Computed values

formula; case; method; remark; adsorption energy of the reactant before it reacts (negative values mean binding) [eV]; energy of reaction, from isolated reactants to product [eV]; reaction energy at the most stable site found, from separated reactants to product [eV]
bare InP(110) surface; reaction N2H4 → NHNH2* + H* (dissociative adsorption), 1.47 nm² cell; rev-vdW-DF2//r2SCAN+rVV10; not checked against measurements; -1.19; -0.53; -0.64